Computed values

| Crystal | Space group | Functional | E_mix (ref. Cd4Se3Te and Cd4S3Te, both Cm) [meV atom⁻¹] |
|---|---|---|---|
| Cd4Se2STe | Cm | LDA | 3.430 |